## hexagonal AuBe55 [P-6], element: Au
r²SCAN, harmonic results
RMS displacement of Au along one axis at 298 K (r2SCAN): 0.056 Å